Calculated properties

Calculations on Ti(NH)Br4 adsorbed on N/Ti-terminated TiN(100) with rev-vdW-DF2 yield a N-H bond length within the adsorbate of 1.02 Å. With rev-vdW-DF2, we obtain for CH2CNH(ads) on NiSi2(111) with Si termination a N-H bond length within the adsorbate of 1.02 Å. Calculations on CH2NH adsorbed on the Si-terminated TiSi(210) surface (b < c < a) with rev-vdW-DF2 yield a N-H bond length within the adsorbate of 1.02 Å. Calculations on CH2NH on a tetragonal MoSi2(110) surface terminated by both Mo and Si atoms with rev-vdW-DF2 yield a N-H bond length within the adsorbate of 1.03 Å. Calculations on Hf/N-terminated HfN(100) with adsorbed Hf(NH)Cl with rev-vdW-DF2 yield a N-H bond length within the adsorbate of 1.02 Å.